Calculations on bond cleavage in SiHOH* yielding OH* and SiH* on a hexagonal MoSi2(10-11) surface terminated by Si atoms with harmonic transition-state theory on r2SCAN+rVV10//rev-vdW-DF2 (remark: the same calculation in rev-vdW-DF2 missed its lab check on barriers) yield a base-10 logarithm of the forward reaction rate constant in s⁻¹ at 200 °C of 10.6, a base-10 logarithm of the forward reaction rate constant in s⁻¹ at 300 °C of 11.0, a base-10 logarithm of the forward reaction rate constant in s⁻¹ at 400 °C of 11.3 and a log10 of the reverse rate coefficient in s⁻¹ per surface site at 300 °C, for unit coverages of the reacting species of 7.8. Calculations on the loss of one O atom from adsorbed HCOOH to the Rh(111) surface, leaving CHOH* and O*, at a CO precoverage of 6.0 per nm² (lateral cell area: 1.01 nm²) with harmonic transition-state theory on RPBE//rev-vdW-DF2 yield a base-10 logarithm of the forward reaction rate constant in s⁻¹ at 200 °C of -5.0, a base-10 logarithm of the forward reaction rate constant in s⁻¹ at 300 °C of -2.1, a base-10 logarithm of the forward reaction rate constant in s⁻¹ at 400 °C of -0.1, a log10 of the reverse rate coefficient in s⁻¹ per surface site at 300 °C, for unit coverages of the reacting species of 7.8 and a base-10 logarithm of the reaction probability per incident gas molecule at 300 °C, if not blocked by the layer of -17.0. Calculations on acac* → CH3C(O)CHC(CH2)O* + H* on the Ru(0001) surface (acac: acetylacetonate) with harmonic transition-state theory on optB88-vdW//rev-vdW-DF2 (remark: the same calculation in rev-vdW-DF2 missed its lab check on barriers) yield a base-10 logarithm of the forward reaction rate constant in s⁻¹ at 200 °C of 11.0, a base-10 logarithm of the forward reaction rate constant in s⁻¹ at 300 °C of 11.4, a base-10 logarithm of the forward reaction rate constant in s⁻¹ at 400 °C of 11.7 and a log10 of the reverse rate coefficient in s⁻¹ per surface site at 300 °C, for unit coverages of the reacting species of 6.4. With harmonic transition-state theory on RPBE//rev-vdW-DF2, we obtain for CC(O)CC(C)O* dissociation into CC(O)CCO* and C* on Mo(321) a base-10 logarithm of the forward reaction rate constant in s⁻¹ at 200 °C of 1.5, a base-10 logarithm of the forward reaction rate constant in s⁻¹ at 300 °C of 3.6, a base-10 logarithm of the forward reaction rate constant in s⁻¹ at 400 °C of 5.1 and a log10 of the reverse rate coefficient in s⁻¹ per surface site at 300 °C, for unit coverages of the reacting species of 2.1. With harmonic transition-state theory on optB88-vdW//rev-vdW-DF2, we obtain for the reaction MoO(OH)* → Mo(OH)* + O* on Mo/N-terminated β-Mo2N(001) (remark: the same calculation in rev-vdW-DF2 missed its lab check on barriers) a base-10 logarithm of the forward reaction rate constant in s⁻¹ at 200 °C of -5.7, a base-10 logarithm of the forward reaction rate constant in s⁻¹ at 300 °C of -2.2, a base-10 logarithm of the forward reaction rate constant in s⁻¹ at 400 °C of 0.2 and a log10 of the reverse rate coefficient in s⁻¹ per surface site at 300 °C, for unit coverages of the reacting species of 8.3. With harmonic transition-state theory on rev-vdW-DF2, we obtain for the reaction HfHNCl* → HfHN* + Cl* on Hf/N-terminated HfN(100) (remark: this method missed its lab check on barriers; the program warned about an electronic state) a base-10 logarithm of the forward reaction rate constant in s⁻¹ at 200 °C of 3.6, a base-10 logarithm of the forward reaction rate constant in s⁻¹ at 300 °C of 5.2, a base-10 logarithm of the forward reaction rate constant in s⁻¹ at 400 °C of 6.3 and a log10 of the reverse rate coefficient in s⁻¹ per surface site at 300 °C, for unit coverages of the reacting species of 10.0. Calculations on the reaction CH* → C* + H* on Co(0001) with harmonic transition-state theory on optB88-vdW//rev-vdW-DF2 (remark: the same calculation in rev-vdW-DF2 missed its lab check on barriers) yield a base-10 logarithm of the forward reaction rate constant in s⁻¹ at 200 °C of 2.7, a base-10 logarithm of the forward reaction rate constant in s⁻¹ at 300 °C of 4.5, a base-10 logarithm of the forward reaction rate constant in s⁻¹ at 400 °C of 5.9 and a log10 of the reverse rate coefficient in s⁻¹ per surface site at 300 °C, for unit coverages of the reacting species of 7.0. With harmonic transition-state theory on RPBE//rev-vdW-DF2, we obtain for the reaction SiCl3OCH(CH2N(CH3)2)(CH3)* → SiCl2OCH(CH2N(CH3)2)(CH3)* + Cl* on Ni-terminated δ-Ni2Si(100) (axes b < a < c) (remark: it probably has a faster way to split; DFT didn't follow the whole path) a base-10 logarithm of the forward reaction rate constant in s⁻¹ at 200 °C of 6.0, a base-10 logarithm of the forward reaction rate constant in s⁻¹ at 300 °C of 7.1, a base-10 logarithm of the forward reaction rate constant in s⁻¹ at 400 °C of 7.8, a log10 of the reverse rate coefficient in s⁻¹ per surface site at 300 °C, for unit coverages of the reacting species of -2.2 and a log₁₀ of the surface reaction probability per collision from the gas phase at 300 °C of -12.5. Calculations on CCHCHO* → CHCHC* + O* on Ir(111) with harmonic transition-state theory on RPBE//rev-vdW-DF2 yield a base-10 logarithm of the forward reaction rate constant in s⁻¹ at 200 °C of -4.5, a base-10 logarithm of the forward reaction rate constant in s⁻¹ at 300 °C of -1.5, a base-10 logarithm of the forward reaction rate constant in s⁻¹ at 400 °C of 0.7 and a log10 of the reverse rate coefficient in s⁻¹ per surface site at 300 °C, for unit coverages of the reacting species of 2.3. Calculations on the surface reaction CH3N(CH2)CHC(CH2)O* + O* ⟶ CH2N(CH2)CHC(CH2)O* + OH* on the Cu(111) slab with harmonic transition-state theory on RPBE//rev-vdW-DF2 yield a lg(k_f/s⁻¹) at 200 °C, site-normalised, unit coverages of 7.2, a lg(k_f/s⁻¹) at 300 °C, site-normalised, unit coverages of 8.1, a lg(k_f/s⁻¹) at 400 °C, site-normalised, unit coverages of 8.8 and a log10 of the reverse rate coefficient in s⁻¹ per surface site at 300 °C, for unit coverages of the reacting species of 10.4. Calculations on the reaction CHCHCHCHCCCHCH* → CHCHCCCHCH* + C2H2* on Si-terminated IrSi(011) (axes b < a < c) with harmonic transition-state theory on optB88-vdW//rev-vdW-DF2 (remark: the same calculation in rev-vdW-DF2 missed its lab check on barriers) yield a base-10 logarithm of the forward reaction rate constant in s⁻¹ at 200 °C of 0.1, a base-10 logarithm of the forward reaction rate constant in s⁻¹ at 300 °C of 2.4, a base-10 logarithm of the forward reaction rate constant in s⁻¹ at 400 °C of 4.1 and a log10 of the reverse rate coefficient in s⁻¹ per surface site at 300 °C, for unit coverages of the reacting species of 0.7. With harmonic transition-state theory on rev-vdW-DF2, we obtain for the reaction of adsorbed RhCl(CO)2 with adsorbed SiH3 to form adsorbed Rh(CO)2 and SiH3Cl on silicon-terminated RhSi(011) (MnP-type structure with b < a < c) (remark: this method missed its lab check on barriers; further bonds break past the saddle) a lg(k_f/s⁻¹) at 200 °C, site-normalised, unit coverages of 3.5, a lg(k_f/s⁻¹) at 300 °C, site-normalised, unit coverages of 5.2, a lg(k_f/s⁻¹) at 400 °C, site-normalised, unit coverages of 6.5 and a log10 of the reverse rate coefficient in s⁻¹ per surface site at 300 °C, for unit coverages of the reacting species of 8.3.